Sn3TaS4Se4 in Pm, 2D sheet, layer count 1 by HISS (remark: doubtful) -> density of states within about 0.2 eV of the Fermi energy 0.186 states/eV per atom
In5NiY3(10-10) surface in P-62m, 19.1 Å slab by PBEsol -> E_vac − EF 3.71 eV
Cu2GeO3(0 1 0) surface in Cc, 10.6 Å slab by PBEsol -> electron affinity χ 5.67 eV
Y2IrNiAl in Imm2, (100) surface, 6.2 Å film by r2SCAN -> density of states within about 0.2 eV of the Fermi energy 0.627 states/eV per atom
TlHBr2 in I4/mcm by PBEsol -> calculated bandgap energy 2.06 eV
CaLa2Si2 in P4/mbm, Ga substituting for Si, 1 in 12 by r2SCAN -> ΔE_sub 0.52 eV
ZrIn3TlTe4 in P-1 by SCAN0 -> calculated bandgap energy 1.17 eV
Sc5Si3 in P6_3/mcm, Bi-on-Sc substitution (BiSc) (15-fold site), 1-in-20 replacement by r2SCAN -> length of lattice vector a 7.914 angstrom, unit cell dimension c 5.841 angstrom, average nearest-neighbor distance at the 15-coordinate dopant site 3.338 angstrom, relative change in volume per atom 0.836 %
CrRaS2, (001)-oriented slab, around 9 Å in thickness, indices relative to the ordered structure's axes, outermost S exchanged for Se by HSE06 -> magnetization M 1.00 μB per atom
Zn2MgSe3(1 0 0) surface in I-4m2, 6.1 Å slab by PBEsol -> electron affinity χ 3.68 eV
La2Cd2PSbO2 in P4mm, Sn substituting for Sb, 1 in 4 by SCAN+rVV10 (remark: doubtful) -> total magnetization of the cell 0.333 Bohr magnetons, maximum local spin moment 0.065 Bohr magnetons
TlCaI3, 2D sheet by HSE12 -> calculated widest band gap in the vicinity of the Fermi level 4.421 eV, calculated E_gap (HOMO-LUMO) 4.421 eV